First-principles data

A-lanthanum oxide, zirconium at the lanthanum position adjacent to a vacant oxygen site, charge -2, spin 3/2, on the O site with 4 La at a mean 2.39 Å, about C3v symmetry, nucleus: La with 6 O at 2.39 to 2.99 Å, with the most spin, mean of 3 alike by PBEsol on HSE06 geometries → N↑ − N↓ in the atom's Voronoi cell 0.406 electrons
InP (F-43m), In vacancy at the In core of the perfect 60° dislocation, Burgers vector 1/2⟨110⟩, line along ⟨110⟩, glide plane (111), core structure: glide set, with a 5/7 ring and a single period, one defect per 16.7 Å of line by DFT (r2SCAN) (remark: a neighbour fills the vacancy at the core or in the bulk) → lowest-energy site to core center distance (q = -1) 3.4 Å
OH-terminated α-cristobalite SiO₂(101) with 4.9 single Si-OH groups per nm², those unreacted O-H bonds that were held in place (4 per cell) around the step O-MoCl4* + BEt3 → O-MoEtCl3* + BEt2Cl (earlier: MoCl5 binds at O-H and loses Cl as HCl), computational cell 1.6 nm² in area by finite-field PBEsol (remark: not checked against measurements; the product may have lower forms; each bond is taken as a local mode) → total integrated IR intensity of their stretching bands after the step (out-of-plane polarization) 31 km/mol
the reaction Rh(Me-amd)(CO)2* → Rh(Me-amd)(CO)* + CO* on Rh(111) precovered with 7.6 CO per nm², 1.57 nm² cell, Me-amd: N,N'-dimethylacetamidinate by r2SCAN+rVV10//rev-vdW-DF2 (remark: the same calculation in rev-vdW-DF2 missed its lab check on clean surfaces' barriers; any barrier to entering the layer is left out; the slab's lower magnetic state isn't used) → transition-state level on the energy profile, with the gas-phase reactant as zero -3.30 eV
Cl loss from SiHCl₃* to give SiHCl₂* and Cl* on the Si-terminated (101̄2) facet of TaSi₂ already carrying 15.7 F adatoms per nm², slab area 1.53 × 10⁻¹⁴ cm² per cell by r2SCAN+rVV10//rev-vdW-DF2 (remark: the same calculation in rev-vdW-DF2 missed its lab check on clean surfaces' barriers; the layer has a lower arrangement that the search missed; the surface itself rearranges; counts from the reactant's rearranged layer; the top may be too high, as its layer is in a higher form than the reactant's; the search may have missed a lower arrangement of the layer; may include a further rebuilding of the surface; further bonds break past the saddle) → transition-state level on the energy profile, with the gas-phase reactant as zero 2.73 eV
Ga-doped polar orthorhombic Hf₀.₇₅Zr₀.₂₅O₂ (Pca2₁) with Ga on 6.25% of cation sites and charge-compensating vacancies on 1.56% of O sites, zero external stress, one special quasi-random Hf₂₃Zr₇Ga₂O₆₃ cell, domain-wall-free switching with interchange of the spacer and polar layers by DFT (LDA) (remark: not checked against measurements) → energy difference between the reversed and initial states at fixed dopant positions 22.7 meV per formula unit, c-axis spontaneous polarization, half the polarization change on switching 49.0 μC/cm2
amorphous oxide of Ga and Zn in the atomic ratio 2:1, O atom (bonded to 2 Ga and 1 Zn; 2.83 Å from the defect) at interstitial H (charge -1; as H on metal; nearest metals Ga at 1.7 Å, Ga at 1.8 Å, Zn at 2.7 Å, Zn at 3.0 Å and Ga at 3.1 Å) by DFT (r2SCAN) (remark: such values missed their lab check; a learned potential made the glass; usually not the lowest form at this charge) → oxygen-17 quadrupolar coupling C_Q 5.42 MHz, electric field gradient asymmetry parameter 0.84
In–O bond scission in aqueous In(OH)₂(H₂O)-OIn(OH)₂(H₂O), a molecular model of In₂O₃, by H2O with the aid of NH₃, explicit solvation by 3 extra waters, 1 molar etchant, hydrolytic mechanism by r2SCAN-D4/SMD//B3LYP-D4 (remark: this method missed its lab check; includes the metal's uptake of water; the metal may hold too few waters; forms with a further bridge, which can be much lower, were left out) → G(reactant complex) − G(separated reactants) at 25 °C -71.9 kJ/mol, ΔGPC relative to isolated reactants (T = 25 °C) -39.4 kJ/mol
4H-silicon carbide, magnesium at the silicon position adjacent to interstitial carbon, 4H polytype, charge -1, spin 1/2, on the quasi-cubic site of Si, about Cs symmetry, nucleus: Si with 4 C at 1.78 to 1.87 Å, 1.78 Å from the atom with the most spin, mean of 2 alike by PBEsol on HSE06 geometries → N↑ − N↓ in the atom's Voronoi cell 0.049 electrons
[Zn(H₂PO₄)₃(H₂O)₃]⁻ in aqueous solution, octahedral, singlet, ligand bound by 2 phosphoryl O and 1 phosphoryl OH, protonated at coordinated phosphoryl O and phosphoryl O ×5; ligand, in any protonation state: phosphate by B3LYP-D4/C-PCM with no outer waters → highest harmonic frequency 3822 cm^-1
monoclinic hafnium oxide (P2₁/c), fluorine at the oxygen position adjacent to scandium at the hafnium position, ground-state structure at each charge state q by hybrid DFT (HSE06) (remark: the supercell may bias an open shell's anisotropy; not checked against measurements) → P_min (q = +1, EF at VBM), lowest principal value of the elastic dipole tensor Pij (P > 0 for expansion) 0.2 eV, P2 (principal elastic dipole components ordered P1 ≤ P2 ≤ P3, positive = expansive), q = +1, EF = E_VBM 1.0 eV, largest principal value of the elastic dipole tensor in charge state +1 with the Fermi level at the VBM (positive for lattice expansion) 1.8 eV
hexagonal wurtzite Al₀.₆₇Sc₀.₃₃N(0001) slab between the Ti-terminated (111) surfaces of two TiN electrodes shorted together, 8 cation planes thick, ordered alloy with zigzag chains of the rarer cation, rock-salt TiN strained to fit the film, abrupt single-domain model, polarized from bottom to top, with one N vacancy in the layer of cation plane 5 from the bottom, one per 55 Å², neutral cell, planes counted from the interface that the polarization points away from by r2SCAN+rVV10 (remark: not checked against measurements; the electrode is strained by up to 5.6%) → local band energy relative to EF in cation plane 7, with the defect minus without -0.36 eV, local band energy relative to EF in cation plane 8, with the defect minus without -0.18 eV
a single Cu adatom at a B step (with a triangular microfacet) of Ti(0001) by r2SCAN+rVV10 → total-energy difference, adatom at the base of the step minus adatom on the terrace -0.510 eV
the reaction TiCpCl3* + SiCl3* → TiCpCl2* + SiCl4* on Si/Ti-terminated C54-TiSi2(131) (axes a < b < c) by optB88-vdW//rev-vdW-DF2 (remark: the same calculation in rev-vdW-DF2 missed its lab check; only an estimate, as no saddle converged; the top lies below the separated reactants or products) → ETS − EIS, with the reactants adsorbed separately as the initial state 0.78 eV
hydroxylated m-ZrO₂(1̄11) at a bridging OH coverage of 4.5 nm⁻², Cl atom (bonded to Ta; accepting 2 H bonds from O; one of 3 alike) of intact adsorbed TaCl5, adsorbate coverage of 0.75 per nm² by r2SCAN on r2SCAN+rVV10 geometries (remark: a bond of the surface opens) → atoms-in-molecules (AIM) charge on Cl in the ground state -0.60 e, final-state Bader charge of Cl, including the core-hole charge 0.06 e, adsorbate's uptake of Bader electrons in response to core ionisation (overstates the charge transfer) 0.17, range of initial-state Cl 2p3/2 core-level shifts among like atoms (max − min) 0.28 eV
a Si dangling bond (backed by two O and one Si) near the interface of SiO2 on Si(111), 1.4 Å into the amorphous SiO2 from interface 1, total charge 0, reaction: Si• + NH3 → Si-NH2 + H by hybrid DFT (HSE06) (remark: one path at one site in one model; the bonds that change differ from those named; the released atom ends up bonded, not free; only one step of a longer route, starting from an intermediate; not checked against measurements) → TS energy referenced to the separated reactants, neutral dangling bond and gas-phase NH₃ -0.27 eV